DFT results

ZnSiN₂ [R3̄m] was studied in GGA-PBEsol, where its static dielectric constant ε0 equals 42.8. RuC₂ [Immm] was studied in GGA-PBEsol, where its volume equals 8.9 Å³/atom. Cd₄Zn₂Se₂Te₃S [P1] was studied in PET-MAD-S 1.6 (machine-learned potential), where its enthalpy of formation equals -0.69 eV atom⁻¹. Within HLE17, FeGeO₃ [Pmma] is found to have a maximum spin magnetic moment on a single atom of 3.636 Bohr magnetons. RbKTl₂BrCl₃ [Pm] was studied in LAK (remark: doubtful: it includes the strain energy of another functional's geometry), where its enthalpy of formation equals -1.79 eV atom⁻¹. AgNi₇ [P4/mmm] was studied in vdW-DF-cx (remark: doubtful: it includes the strain energy of another functional's geometry), where its enthalpy of formation equals 0.10 eV atom⁻¹. Ba₂ZrTiSe₆ [Fm3̄m] was studied in GGA-PBEsol, where its polycrystalline longitudinal elastic wave velocity vl equals 4.354 km/s, its vt (polycrystal) equals 2.304 km/s and its ΘD (elastic) equals 257.7 K. CdHgZn2Te4 [R3m] was studied in r2SCAN+D3(BJ)-ATM, where its calculated direct band gap equals 0.691 eV. Cu2InGaSeTe3 [P1] (at 6 GPa) was studied in r²SCAN (remark: without LO-TO splitting), where its ω_max(Γ) equals 247 1/cm. CaNiS₂ [Cmcm] was studied in HSE, where its volume equals 20.2 Å³/atom. Within r²SCAN, BaRuP [P4/nmm] is found to have a mean density of states in a window of roughly ±0.2 eV centred on EF of 0.571 states/eV per atom. Within rVV10, BiSb₃SeTe₅ [Cm] is found to have an enthalpy of formation of -0.17 eV atom⁻¹. GeTaSi₂C₃Sn [Cm] was studied in PET-MAD-S 1.6 (machine-learned potential), where its enthalpy of formation equals 0.33 eV atom⁻¹. Within GGA-PBEsol, CaCoGeSi₂ [I4mm] (remark: without LO-TO splitting) is found to have an ω_max(Γ) of 406 1/cm. Within GGA-PBEsol, MgAgPdAu [Pmmm] is found to have a bulk resistivity at room temperature of 4.0 μΩ-cm. Au2BrI [P-421m] (-1% uniaxial strain along [110]) was studied in HSE06+D3(BJ), where its lowest zone-centre optic mode frequency (negative when imaginary) equals 23.21 1/cm. Within GGA-PBEsol, Pt₂CuGa [I4/mmm] is found to have a mean density of states in a window of roughly ±0.2 eV centred on EF of 0.256 states/eV per atom, a mean Fermi speed of 9.580 10⁵ m/s, a Voigt–Reuss–Hill shear modulus of 71.15 GPa, a polycrystalline Young's modulus (Hill) of 192.8 GPa, a C11 of 294.3 GPa and a C12 of 187.7 GPa. Mg₂Hg₂STe₃ [R3m] was studied in GGA-PBEsol, where its volume equals 31.4 Å³/atom. Ba₂AuCu [R3m] (-2.4% axial strain in the [11̄00] direction) was studied in r²SCAN, where its cell parameter a equals 4.546 Å, its c equals 25.04 Å, its density ρ equals 5.850 g/cm3, its average nearest-neighbour interatomic distance equals 2.969 Å, its smallest first-neighbour distance of gold equals 2.627 Å and its d_max from Au to its first coordination shell equals 2.658 Å. WAlO₄ [Cmmm] was studied in rSCAN, where its calculated band-gap energy equals 0.00 eV. Within r2SCAN+SOC, GeTe₂ [Pbcn] (remark: doubtful: it includes the strain energy of another functional's geometry) is found to have an enthalpy of formation of 0.10 eV atom⁻¹. Within GGA-PBEsol, GeSi₁₁C₂ [R3m] (-0.8% axial strain in the [0001] direction) is found to have a lowest zone-centre optic mode frequency (negative when imaginary) of 56.44 1/cm. Within HSE12, CV₂ [P3̄m1] (+2% axial strain in the [0001] direction) is found to have a lowest zone-centre optic mode frequency (negative when imaginary) of 174.4 1/cm. Zr₆Ni₂ON [C2/m] was studied in r2SCAN+rVV10, where its mean density of states in a window of roughly ±0.4 eV centred on EF equals 0.585 states/eV per atom and its excess enthalpy over a mechanical mixture of Cmcm Zr₃NiO and Cmcm Zr₃NiN equals -5.847 meV per atom.